harmonic transition-state theory on rev-vdW-DF2 run on cyclo[CH(SiI2)CHCHCHCH]* → cyclo[CH(SiI)CHCHCHCH]* + I* on Co/Si-terminated CoSi(100) (remark: this method missed its lab check on barriers) finished: log10 of the backward rate constant in s⁻¹ (300 °C, per site at unit coverages) = 8.5
harmonic transition-state theory on optB88-vdW//rev-vdW-DF2 run on conversion of adsorbed Al(CH3)3I and adsorbed ScI2 into adsorbed Al(CH3)2I and adsorbed Sc(CH3)I2 on Al/Sc-terminated Al3Sc(111) (remark: the same calculation in rev-vdW-DF2 missed its lab check on barriers; the saddle is only one stage's, and another may be higher; DFT didn't follow the whole path) finished: log10 of the backward rate constant in s⁻¹ (300 °C, per site at unit coverages) = 6.8